First-principles data

With r2SCAN+rVV10, we obtain for In/F co-doped BaZrO₃ perovskite (1 In replacing Zr and 1 F replacing O per 8 f.u.) (lowest-energy ordering sampled, stress-free Pm structure, pseudocubic axes labeled so that a ≤ b ≤ c) (remark: not checked against measurements; the cell is polar, so this may be a frozen ferroelectric's response; its symmetry isn't settled; includes local shifts around the defects) a P_ionic from formal oxidation states of 1.7 μC cm⁻².